formula  space group  system  method  remark  result
interstitial B at the coincidence interface of Al3Sc(111) with O-terminated α-quartz SiO2(0001)  -  0.87 nm² of interface per solute atom, surface cell ratio 3:4, relative rotation 30°, residual SiO2 strain 1.7% / 1.7%  PBEsol  the same calculation in r2SCAN missed its lab check; an idealized interface, with no sites tried inside the SiO2; the partner has distorted; a lower structure may exist; the conductor would break within itself first; the fracture surfaces are metastable; the bare oxygen-rich face may have a lower form  effect of solute on work of separation, per solute atom, Rice-Wang (positive = cohesion-enhancing, negative = embrittling), Al3Sc-side fracture surface carrying the solute 0.67 eV
amorphous In-Zn oxide (In:Zn = 1:1)  -  O atom (bonded to 4 Zn; 3.07 Å from the defect) at an O vacancy holding one H (charge +1; as H on metal; the missing O was bonded to 3 In and 1 Zn; nearest metals Zn at 2.0 Å, In at 2.2 Å, In at 2.2 Å, In at 2.7 Å and Zn at 3.3 Å)  r2SCAN  not checked against measurements; a learned potential made the glass; without the cell's charged background, about 0.2 eV higher per unit of positive charge; with the core hole its sign may differ  initial-state O 1s binding energy relative to the average for oxygen in the defect-free film -0.17 eV; initial-state O 1s core-level binding energy shift relative to the same atom in the defect-free structure 0.07 eV
MoSi2  I4/mmm, No. 139  phosphorus at the silicon position (P_{Si})  r2SCAN  -  point-defect relaxation volume from a 225-site supercell calculation -0.6 Å³; shortest defect–Mo distance 2.55 Å; Bader charge of the P defect atom -0.76 e
amorphous SiO2 surface bearing 4.1 OH groups per nm²  -  MoF6 adsorbed on a full inhibitor layer of bis(dimethylamino)dimethylsilane (bound by SiMe2(NMe2)2 + H* → SiC4H12N* + C2H7N; 2.1 per nm²), simulation cell cross-section 1.45 nm²  transition-state theory on rev-vdW-DF2//r²SCAN+rVV10  not checked against measurements; one patch of a glass that a learned potential made; the slab has a lower form; with estimated vibrations  Arrhenius desorption activation energy of the intact molecule at 400 °C 0.45 eV; log10 of the molecular desorption rate constant in s⁻¹ at 250 °C 10.9; log10 of the molecular desorption rate constant in s⁻¹ at 400 °C 11.9; log10 of the molecular desorption rate constant in s⁻¹ at 550 °C 12.5
Si  -  interstitial hydrogen atom paired with an interstitial iron atom (H_{i}–Fe_{i}), charge +2, spin 3/2, about Cs symmetry, nucleus: Fe with 10 Si at 2.42 to 2.81 Å, part of the defect and with the most spin  PBEsol on HSE06 geometries  transition-metal guests' couplings missed their lab check; the orbital term is left out, and may be large  A_iso(⁵⁷Fe) -10.6 MHz; anisotropic ⁵⁷Fe hyperfine coupling constant b (A∥ = a + 2b) -0.07 MHz
wurtzite ZnO  P63mc  Pt on Zn's site, charge +1, spin 1/2, about Cs symmetry, nucleus: Pt with 5 O at 2.03 to 2.21 Å, part of the defect and with the most spin  r²SCAN on HSE06 geometries  -  integrated spin magnetization in the atom's Voronoi volume 0.561 electrons
borophosphosilicate glass (Si28B6P4O75, B:P:Si = 3:2:14)  -  one H2 molecule, at the saddle point in the ring of 5 Si, 1 B, 1 P and 7 O atoms forming one cell's bottleneck, centered 2.27 Å from the closest atom of the undeformed glass, with a closest contact of 2.39 Å between H and O  r²SCAN+rVV10  the glass is a bond-switching model; one of the path's saddles is unconfirmed, so the barrier may be too low  atoms-in-molecules (AIM) net molecular charge 0.01 e; molecular bond length 0.742 Å; maximum host-atom displacement 0.28 Å; E_strain (glass) 0.09 eV
an O vacancy near the interface of SiO2 on the polar faces of GaN  -  4.8 Å into the amorphous SiO2 from interface 2, the N face, (000-1), of GaN against SiO2, at a site bonded to 2 Si  r2SCAN  one site in one model; a nearby site is lower; a lower state of another sort isn't counted; the same calculation in HSE06 missed its lab check  thermodynamic charge transition level ε(+2/0) referenced to the GaN valence band maximum 0.63 eV
gas-phase dissociative ionization e⁻ + ScMe2(OH) → ScMe2⁺ + OH + 2 e⁻  -  -  PBE0-D3(BJ)//ωB97X-D3(BJ)  not checked against measurements  thermochemical threshold at 0 K 11.35 eV
reactant complex of the gas-phase oxidative addition MoCp(CO)(NO) + SiH2Cl2 → MoH(SiHCl2)Cp(CO)(NO)  -  singlet spin state  r²SCAN-D4//ωB97X-D3(BJ) (ωB97X-V for some structures)  not checked against measurements  H(298 K) − ΣH(free reactants, 298 K) -88.2 kJ/mol
beta-N4Si3  -  interstitial hydrogen atom paired with germanium at the silicon position (H_{i}–Ge_{Si}), charge 0, spin 1/2, about Cs symmetry, nucleus: N with 2 Si at 1.72 to 1.73 Å and 1 Ge at 1.88 Å, 1.88 Å from the atom with the most spin, mean of 2 alike  PBEsol on HSE06 geometries  this charge is never the stable one  isotropic hyperfine parameter A_iso of ¹⁴N 10.1 MHz; ¹⁴N dipolar HFCC A_dip (A∥ = A_iso + 2A_dip) 4.14 MHz; C_Q(¹⁴N) -2.22 MHz; integrated spin magnetization in the atom's Voronoi volume 0.080 electrons
molecule of O2 occupying an interstice in an amorphous oxide of In and Zn in the atomic ratio 1:2  -  at the edge of a void, where it stays an S = 1 O2 molecule at net charge 0, neither O attached to a metal atom  HSE06 (relaxed in HSE06)  a learned potential made the glass; not checked against measurements, and a related check on crystals missed; one site in one model  (0/2-) CTL below the CBM 0.66 eV; (0/-) CTL below the CBM 0.58 eV; (-/2-) CTL below the CBM 0.73 eV
GaN(0001), with H on three in four of the top Ga atoms  -  surface Ga atom (bonded to 3 N; 0.5 Å below the surface's top heavy atom; one of 3 alike)  PBEsol ΔSCF on r²SCAN+rVV10 geometries  its lab check passed, but had no case like this; the slab has an unscreened polarization field; its calibration, in a metal, may not carry over  gallium 2p3/2 ionisation energy referred to the vacuum level and calibrated against one measured line 1123.24 eV
the gas-phase reaction SeH(NHMe) → SeH + NHMe  -  -  ωB97M(2)//PBE0-D3(BJ)  not checked against measurements  enthalpy of bond dissociation at 298 K 225.9 kJ/mol
splitting of adsorbed H2O into adsorbed OH and one hydrogen adatom on Si-terminated CoSi2(111) with silicon predeposited at an areal density of 16.1 atoms/nm²  -  cell cross-section 1.12 nm^2  harmonic transition-state theory on optB88-vdW//rev-vdW-DF2  the same calculation in rev-vdW-DF2 missed its lab check on clean surfaces' barriers  lg(k_fwd/s⁻¹) at 200 °C 8.6; lg(k_fwd/s⁻¹) at 300 °C 8.9; lg(k_fwd/s⁻¹) at 400 °C 9.1; log₁₀(k_−1/s⁻¹), reverse step, per site with θ = 1 for each reacting adsorbate, T = 300 °C -1.7; log10 γ at 300 °C, γ = reaction probability per gas-surface collision -3.4
substrate-free ultrathin film of anatase-type TiO2 (parent space group I41/amd, (101) orientation, 2 cation layers)  -  pristine surface  r²SCAN on r²SCAN+rVV10 geometries  not checked against measurements; these methods wrongly put other TiO2 phases below rutile  relative energy E_rel (bulk P42/mnm rutile = 0) 320.7 meV per cation; energy of the parent bulk crystal relative to bulk rutile (P42/mnm) -42.5 meV per cation
Zr3Cu4Si2  P-62m  r2SCAN structure  LAK + Boltzmann transport with a constant relaxation time  the same calculation in r2SCAN missed its lab check on Hall coefficients for a constant mean free path; a component's sign depends on the scattering that is assumed  weak-field ordinary Hall coefficient at 295 K with the magnetic field along the a axis -1.50 ×10⁻¹⁰ m³/C; low-field ordinary Hall coeff. (295 K, B ∥ c, n-type negative) 3.17 ×10⁻¹⁰ m³/C; ordinary Hall effect (OHE) coefficient averaged over orientations at 295 K (weak field, negative for electrons) 0.060 ×10⁻¹⁰ m³/C
Ru(CH3NC(CH3)NCH2)(Me-amd)(CO)2 adsorbed on Al-terminated RuAl(100)  -  Me-amd: N,N'-dimethylacetamidinate  optB88-vdW//rev-vdW-DF2  the same calculation in rev-vdW-DF2 missed its lab check; some starts fell apart, so it may be short-lived  formation energy w.r.t. Ru(s) + CH4(g) + NH3(g) + H2O(g) + H2(g) 8.53 eV
the reaction CH3* → CH2* + H* on Si-terminated C49-TiSi2(021) (axes a < c < b)  -  -  optB88-vdW//rev-vdW-DF2  the same calculation in rev-vdW-DF2 missed its lab check  energy barrier for the surface reaction from the adsorbed initial state 0.94 eV
Hf0.5Zr0.5O2 in the tetragonal P42/nmc structure with Gd replacing 6.25% of the cations, charge-balanced by vacancies on 1.56% of the O sites  -  film constrained in plane to the (111) net of the polar phase, biaxially strained by +3%, own lowest-energy orientation, alloy modeled by one Hf15Zr15Gd2O63 SQS  PBEsol  the same calculation in r2SCAN+rVV10 missed its lab check; the tetragonal cell is distorted, and is tetragonal only on average  mean strain-clamped static permittivity, electronic plus ionic 34.1; clamped out-of-plane static dielectric constant, with the fourfold axis tilted about 55° from the normal 24.9; ε_min^S (static, smallest principal value) 23.7; intermediate principal value of the clamped static dielectric tensor 28.7; maximum principal value of the clamped static dielectric tensor (constant strain) 49.9
Si-N cleavage reaction in the SiN_x wet etch by aqueous H3PO4 (model cluster Si(NH2)2F-NHSiH3)  -  no further explicit waters, etchant at 1 mol/L, associative path  ωB97M-V/C-PCM//B3LYP-D4  this method missed its lab check; probably overstates the barrier, as another protonated group would leave first; ωB97M-V's Si-N barriers are far below those from measured etch rates  Gibbs free energy of activation ΔG‡ at 25 °C for the greatest climb from the reactants or any previously reached minimum (whether or not on the path) 46.8 kJ/mol; log10 of the Eyring rate constant per bond (s⁻¹) at 25 °C and 1 M etchant 4.6
entrance-channel complex of the gas-phase IrF6 + Al(CH3)2Cl → IrClF5 + Al(CH3)2F exchange reaction  -  quartet state  PBE0-D3(BJ)//ωB97X-D3(BJ)  not checked against measurements; strong spin-orbit coupling is left out  H(298 K) − ΣH(free reactants, 298 K) -165.1 kJ/mol
gas-phase dissociative electron attachment e⁻ + AuMe → Au⁻ + CH3  -  -  PBE0-D3(BJ)//ωB97X-D3(BJ)  not checked against measurements  thermochemical threshold at 0 K 0.51 eV
HfO2 in the antipolar Pbca phase with Sc substituting on 6.25% of cation sites and O-site vacancies on 1.56% (compensating) plus 3.12% (uncompensated) of O sites  -  zero external stress, random alloy modelled by one Hf30Sc2O61 SQS  r²SCAN+rVV10  -  volume per cation 32.73 Å³
clean (0001) surface of ruthenium  -  reaction Ru(dmbd)(CO)3 → Ru(dmbd)(CO)2* + CO* (Ru(dmbd)(CO)3 = tricarbonyl(2,3-dimethylbutadiene)ruthenium) at a full inhibitor layer of aniline (bound by aniline → C6H6N* + ½ H2; 1.9 per nm²), at a gas pressure of 10 Pa, in a 1.57 nm² simulation cell  transition-state theory on optB88-vdW//r²SCAN+rVV10  not checked against measurements; from a constrained structure, not a true saddle; the rate leaves out the wait in a deeper state, so may be far too fast; the top may be a constrained point on the way into the layer; with estimated vibrations  log10 of the rate constant from the adsorbed state in s⁻¹ at 250 °C 7.6
gaseous CrF4⁻  -  quartet, anion of: chromium tetrafluoride  ωB97X-D3(BJ)  -  E_ZPE 0.199 eV; lowest harmonic vibrational frequency 80 cm-1; max. harmonic vib. freq. 671 cm-1
3C-CSi  F-43m, No. 216  arsenic at the silicon position (As_{Si}), charge state +1, free-carrier scattering neglected, defect concentration 1 × 10²⁰ cm⁻³  r²SCAN + T-matrix and Boltzmann transport  this method missed its lab check on dopants that give free carriers; the defect's scattering is probably a little low  ⟨τ_ph-def⁻¹⟩ at 2 THz 0.21 ns⁻¹; ⟨τ_ph-def⁻¹⟩ at 3 THz 1.3 ns⁻¹; ⟨τ_ph-def⁻¹⟩ at 4 THz 6.1 ns⁻¹; ⟨τ_ph-def⁻¹⟩ at 6 THz 110 ns⁻¹; ⟨τ_ph-def⁻¹⟩ at 8 THz 120 ns⁻¹; ⟨τ_ph-def⁻¹⟩ at 12 THz 49 ns⁻¹
first transition state in the aqueous cleavage of the Y-O bond of Y(OH)2(H2O)-OSi(OH)3 (a cluster model of a silicate of Y) by H3PO4  -  3 further explicit waters, etchant at 1 mol/L, a path on which the metal first binds the new group; at this point: Y-O forms  B3LYP-D4/C-PCM  -  distance between the central Y and the leaving O 2.134 Å; magnitude of the imaginary wavenumber 82 cm-1; r(Y–O, forming) 3.110 Å; forming bond–leaving group bond angle 85 °
AlN(10-10) with coadsorbed NH2 and H, one on each first-layer Al and N atom, respectively  -  C atom (in C4H10Al; bonded to 2 H, C and Al; one of 2 alike) of the adsorbed product of the step N-H* + AlEt3 → N-AlEt2* + C2H6, adsorbed at an areal density of 1.08/nm²  r²SCAN+rVV10  the product may have lower forms  C–H bond length 1.10 Å; r(C-C) 1.54 Å; C–Al bond length 2.01 Å; Δz above the uppermost heavy atom of the adsorbate-free surface 1.4 Å
fifth transition state in the aqueous cleavage of the Ge-O bond of Ge(OH)F2-OGe(OH)3 (a cluster model of GeO2) by OH⁻  -  3 further explicit waters, etchant at 1 mol/L, associative path; at this point: 2 H transfers  B3LYP-D4/C-PCM  -  distance between the central Ge and the leaving O 1.986 Å; magnitude of the imaginary wavenumber 516 cm-1
gas-phase dissociative ionization e⁻ + SiH(NEt2)2 → Si(NEt2)2⁺ + H + 2 e⁻  -  -  B2GP-PLYP-D3(BJ)//ωB97X-D3(BJ)  not checked against measurements  thermochemical threshold at 0 K 8.91 eV
C interstitial at the coincidence interface between tetragonal MoSi2(110) and N-terminated TaN(0001) (WC structure)  -  0.71 nm² of interface per solute atom, surface cell ratio 4:9, relative rotation 0.1°, residual TaN strain 2.8% / 2.5%  r2SCAN  this method missed its lab check; an idealized interface, with no sites tried inside the TaN; the fracture surfaces are metastable; the host has moments that may be an artifact  effect of solute on work of separation, per solute atom, Rice-Wang (positive = cohesion-enhancing, negative = embrittling), MoSi2-side fracture surface carrying the solute -0.43 eV; W_sep(segregated) − W_sep(clean) per unit area, solute on the MoSi2 fracture surface -0.10 J/m2